r²SCAN predicts that bct Sn in I4/mmm has a magnetization M of 0.00 Bohr magnetons per atom.
r2SCAN+U gives Co4AsO7 in No. 216 a magnetization M of 0.00 Bohr magnetons per atom.
r2SCAN+rVV10 gives In2SnO4 in No. 147 a magnetization M of 0.00 Bohr magnetons per atom.
r²SCAN predicts that GeMoO4 in No. 14 (remark: the magnetic order is undecided) has a magnetization M of 0.00 Bohr magnetons per atom.
r2SCAN+U predicts that CaYNiF7 in No. 29 has a magnetization M of 0.00 Bohr magnetons per atom.
r²SCAN gives HfFe11Co4Be32 in No. 216 a magnetization M of 0.67 Bohr magnetons per atom.
r2SCAN+U+rVV10 predicts that MnRhO2(SeO3) in No. 33 has a magnetization M of 0.50 Bohr magnetons per atom.
r²SCAN gives ScRh3O6 in No. 148 a magnetization M of 0.00 Bohr magnetons per atom.
r²SCAN gives Ba2Y2S5 in No. 2 a magnetization M of 0.00 Bohr magnetons per atom.
r2SCAN+rVV10 gives Ca2MoSe3 in No. 2 a magnetization M of 0.00 Bohr magnetons per atom.
r²SCAN gives AlGe4 in No. 63 a magnetization M of 0.00 Bohr magnetons per atom.
r²SCAN predicts that Sr3SnOS4 in No. 36 has a magnetization M of 0.00 Bohr magnetons per atom.